Calculated properties

At the r²SCAN level, ordered Cs0.5Na0.5GeH3 (No. 6) (remark: doubtful) shows an orientationally averaged effective hole mass (harmonic average) of 1.341 m_e.
At the MACE-MPA-0 (machine-learned potential) level, Ta4NiAl intermetallic (No. 97) shows a lowest optical-branch frequency at the BZ center (negative for an imaginary mode) of 43.40 1/cm.
According to PBEsol, BeCdZn2Te4 (R3m) (remark: doubtful) has a direction-averaged optical dielectric constant of 8.664 and a polarization-averaged long-wavelength refractive index of 2.943.
According to r²SCAN, Zr4NiGe (zirconium nickel germanide) (No. 97) has a V/N of 19.3 Å³/atom.
At the r²SCAN level, CN (No. 58) (+1.6% biaxial strain in the (010) plane) shows a V/N of 6.3 Å³/atom.
At the HSE06 level, Ca4SnAs (calcium tin arsenide) (No. 123) (remark: doubtful: it includes the strain energy of another functional's geometry) shows an E_f of -0.83 eV/atom.
According to r²SCAN, Cs2SrMg2S4 (cesium strontium magnesium sulfide) (No. 12) (-0.8% biaxial strain in the (001) plane) (remark: without LO-TO splitting) has a highest-frequency Γ mode without LO–TO splitting of 395 1/cm.
At the r²SCAN level, TaTiW8 intermetallic (No. 2) shows a density of 17.60 g/cm^3, a mean nearest-neighbour (NN) spacing of 2.733 angstrom, a unit-cell parameter a of 5.269 angstrom, a b lattice parameter of 5.270 angstrom, a c-axis length of 6.907 angstrom and an average distance between Ti and its 8 nearest neighbours of 2.761 angstrom.
At the r²SCAN level, CuAl intermetallic (No. 6) shows an average DOS within approximately ±0.2 eV of the Fermi level of 0.264 states/eV per atom.
At the MS-PBEl level, Ti2VAl2 intermetallic (No. 38) shows a theoretical band gap Eg of 0.00 eV.
At the PBEsol level, Rh3Pt3Au2Zn4 intermetallic (No. 139) shows an E_f of -0.27 eV/atom.
According to LDA, ordered Mg0.25Zn0.75Se0.75Te0.25 (No. 38) (-1.5% biaxial strain in the (001) plane) has a strain energy Es of 2.495 meV atom⁻¹ and a direction-averaged in-plane stress σip (positive for tension) of -1.100 GPa.